crystal & space group & method & net magnetic moment μ [Bohr magnetons per atom] \\
\hline
CuCd2GaO4 & I-42m & r²SCAN & 0.02 \\